Simulation summary

When PdIrTe₃ (#36) is calculated with LDA, the electronic DOS in a window of about ±0.2 eV centered on the Fermi energy is 0.581 states/eV per atom.

When the (100) surface of Ta2Nb4CN5 (C2/m) (11.3 Å film) is calculated with r2SCAN+SOC, the electronic DOS in a window of about ±0.2 eV centered on the Fermi energy is 0.289 states/eV per atom.

When the (0001) surface of ZrZn3 (P63/mmc) (6.5 Å film) is calculated with LDA (remark: doubtful), the electronic DOS in a window of about ±0.2 eV centered on the Fermi energy is 0.672 states/eV per atom.

We ran r²SCAN on the (010) surface of VNiSi (Pnma) (3.5 Å film) and found that its electronic DOS in a window of about ±0.2 eV centered on the Fermi energy is 0.781 states/eV per atom, its spin polarization P close to the Fermi level is 38.62 % and its maximum site-projected spin moment is 1.329 μ_B.

We ran GGA-PBEsol on V₃AsN (#63) and found that its electronic DOS in a window of about ±0.2 eV centered on the Fermi energy is 0.899 states/eV per atom.

When In₂Al₂N₃P (#156) is calculated with r²SCAN, the electronic DOS in a window of about ±0.2 eV centered on the Fermi energy is 0.135 states/eV per atom.

When the ScAuIn(112̄0) surface (#194) (9.5 Å film) is calculated with r2SCAN+SOC, the electronic DOS in a window of about ±0.2 eV centered on the Fermi energy is 0.685 states/eV per atom.

When the BaIr₂BAs(100) surface (#107) (6.0 Å film) is calculated with r²SCAN (remark: doubtful), the electronic DOS in a window of about ±0.2 eV centered on the Fermi energy is 0.402 states/eV per atom.

When a film, in (100) orientation, of TiNiSi₂ (about 11 Å thick (on the ordered crystal's own axes)) is calculated with GGA-PBEsol, the electronic DOS in a window of about ±0.2 eV centered on the Fermi energy is 0.761 states/eV per atom.

When a film, in (110) orientation, of Mn₂CoZn (about 8 Å thick, with Ge for the outermost Zn) is calculated with HSE12s, the electronic DOS in a window of about ±0.2 eV centered on the Fermi energy is 0.163 states/eV per atom, the spin polarization P close to the Fermi level is 33.73 % and the maximum site-projected spin moment is 4.209 μ_B.

We ran HSE06 on the ScAuSn(101̄0) surface (#186) (15.7 Å film) and found that its electronic DOS in a window of about ±0.2 eV centered on the Fermi energy is 0.264 states/eV per atom.

We ran GGA-PBEsol on the (100) surface of ScTiIr (Pnma) (9.7 Å film) and found that its electronic DOS in a window of about ±0.2 eV centered on the Fermi energy is 1.153 states/eV per atom.

We ran r²SCAN on the TiVS₃(010) surface (#11) (9.7 Å film) and found that its electronic DOS in a window of about ±0.2 eV centered on the Fermi energy is 0.576 states/eV per atom.

We ran SOGGA on the Ti₄CO(110) surface (#109) (4.9 Å film) and found that its electronic DOS in a window of about ±0.2 eV centered on the Fermi energy is 1.337 states/eV per atom.

When the Fe₂GeSi(110) surface (#123) (5.9 Å film) is calculated with r²SCAN, the electronic DOS in a window of about ±0.2 eV centered on the Fermi energy is 0.729 states/eV per atom, the spin polarization P close to the Fermi level is -59.62 % and the maximum site-projected spin moment is 2.416 μ_B.

When the ScTi₂N₂(010) surface (#71) (8.2 Å film) is calculated with GGA-PBEsol, the electronic DOS in a window of about ±0.2 eV centered on the Fermi energy is 0.692 states/eV per atom.